Calculated properties

When SbCl2F (P-1) is calculated with r2SCAN meta-GGA, the high-frequency dielectric constant ε∞ (r2SCAN) is 3.36.